[r²SCAN] MgAl2O4 spinel [Fd-3m], cadmium on the magnesium site: Bader charge of the Cd atom in charge state 0 = 1.28 e